Calculated properties

| Compound | Symmetry | System | Functional | Result |
|---|---|---|---|---|
| SiC (carborundum) | Pmc2₁ | element: Cu | r2SCAN meta-GGA | average binding energy Eb of Cu inserted into the lattice voids -4.96 eV; ΔV/V0 on Cu insertion 1.8 % |
| HfTa₂C₂ (hafnium tantalum carbide) | R3̄m | element: Cu | r2SCAN meta-GGA | average binding energy Eb of Cu inserted into the lattice voids -1.14 eV; ΔV/V0 on Cu insertion 20.3 % |
| NaCu₄S₃ (sodium copper sulfide) | R3̄m | element: Cu | r2SCAN meta-GGA | average binding energy Eb of Cu inserted into the lattice voids -0.31 eV; ΔV/V0 on Cu insertion 20.6 %; decomposition energy after filling with copper (negative if stable) 80 meV atom⁻¹ |